First-principles data

Task: estimate the optB86b-vdW result for the (100) surface of Ir2Pt (I4/mmm) (9.6 Å film).
Answer: density of states within about 0.2 eV of the Fermi energy 1.454 states/eV per atom

Q: What does r²SCAN give for a neutral C vacancy (next to 1 Si and 3 Ti) in WTiSi3C5 (P3m1) (40-atom cell)?
A: The average displacement of first-nearest-neighbor atoms away from the defect site is -0.092 angstrom and the greatest distance moved by any host atom is 0.204 angstrom.

Q: What does r²SCAN give for a neutral Te vacancy (VTe) in Pb₇SSe₄Te₂ (No. 12) (42-atom supercell, referenced to the pure elements)?
A: The energy of formation is 2.24 eV.

Q: What does r2SCAN+D3(BJ)-ATM give for an Ag-for-Ca substitution (AgCa) in brownmillerite-type Ca₂Al₂O₅ (substituted fraction x = 1/8)?
A: The total spin moment ms of the cell is 1 μB and the largest local magnetic moment (spin contribution) is 0.407 μB.

Task: estimate the BLYP result for AgAuCu₄I₄Br₄ (No. 44).
Answer: density of states within about 0.4 eV of the Fermi energy 0.781 states/eV per atom

Task: estimate the GGA-PBEsol result for a neutral S vacancy (VS) (3-fold site) in In₅S₈ (No. 119) (S-rich environment, 26 atoms per supercell).
Answer: energy of formation -0.92 eV

Q: What does MACE-MPA-0 (machine-learned potential) give for a Sn-for-Zn substitution (SnZn) in Ag₃Zn₂Al₆ (No. 166) (substituted fraction x = 1/8)?
A: The substitutional energy is 0.58 eV.

Q: What does r2SCAN-L give for Ti₂Co₃Ir (No. 166)?
A: The density of states within about 0.4 eV of the Fermi energy is 1.427 states/eV per atom.

Q: What does LDA give for an In-for-Zn substitution (InZn) (next to 4 Se) in HgZn₃Se₂Te₂ (No. 156) (substituted fraction x = 1/12) (remark: doubtful: it includes the strain energy of another functional's geometry)?
A: The substitutional energy is 0.89 eV.

Task: estimate the GGA-PBEsol result for CoNiGe (No. 26).
Answer: density of states within about 0.4 eV of the Fermi energy 0.836 states/eV per atom

Q: What does r²SCAN give for In₃Ga₂PSb₄ (No. 44)?
A: The density of states within about 0.2 eV of the Fermi energy is 0.017 states/eV per atom.

Task: estimate the LDA result for a (001)-oriented slab of Ir₂Ni (slab thickness ca. 12 Å, Miller indices {110} in the underlying cubic lattice, Cu substitution at the outermost Ir positions).
Answer: density of states within about 0.2 eV of the Fermi energy 1.246 states/eV per atom

Q: What does HISS give for the (1 0 0) facet of ScTe₂ (No. 71) (11.7 Å slab) (remark: doubtful: it includes the strain energy of another functional's geometry)?
A: The E_surf is 0.61 J/m².

Q: What does HSE06+D3 give for an ultrathin sheet of ScI₃ (No. 148) (3 layers thick)?
A: The ionisation energy is 6.91 eV.

Task: estimate the HSE result for Pd₄P (No. 88).
Answer: density of states within about 0.2 eV of the Fermi energy 0.310 states/eV per atom

Task: estimate the GGA-PBEsol result for Cd₅STeSe₃ (No. 8).
Answer: heat of formation -0.42 eV atom⁻¹

Task: estimate the MACE-MPA-0 (machine-learned potential) result for the (1 0 0) facet of CaFePN (No. 129) (5.4 Å slab).
Answer: E_surf 1.67 J/m²

Q: What does TM give for the (1 0 0) facet of ZrNbN (No. 129) (6.6 Å slab)?
A: The E_vac − EF is 3.29 eV.

Q: What does HSE give for a Ta-for-Hf substitution (TaHf) in monoclinic HfMo₂O₈ (No. 15) (substituted fraction x = 1/4)?
A: The computed largest gap near EF is 3.447 eV, the computed energy of the lowest unoccupied state relative to the highest occupied state is 0.049 eV, the total spin moment ms of the cell is 1 μB and the largest local magnetic moment (spin contribution) is 0.389 μB.

Task: estimate the r2SCAN+D3(BJ)-ATM result for the (1 0 0) facet of Sc₂Ag₃Ga₂ (No. 65) (10.3 Å slab).
Answer: density of states within about 0.2 eV of the Fermi energy 0.566 states/eV per atom

Q: What does HSE give for Ga2Al3PAs4 (R3m)?
A: The computed largest gap near EF is 2.010 eV and the computed energy of the lowest unoccupied state relative to the highest occupied state is 2.010 eV.

Q: What does r2SCAN+D3(BJ) give for Ga₉TeSe₅S₃ (No. 157) (two dopants in close proximity)?
A: The energy of the pair relative to the two isolated defects is 0.091 eV.

Q: What does r²SCAN give for a neutral Pt vacancy (VPt) in Fe₃PtNi₄ (No. 139) (supercell size: 32 atoms)?
A: The average displacement of first-nearest-neighbor atoms away from the defect site is -0.058 angstrom and the greatest distance moved by any host atom is 0.121 angstrom.

Task: estimate the r2SCAN+SOC result for a neutral Au vacancy (VAu) in TiAu₄Zn₃ (No. 123) (supercell size: 32 atoms).
Answer: density of states within about 0.4 eV of the Fermi energy 0.469 states/eV per atom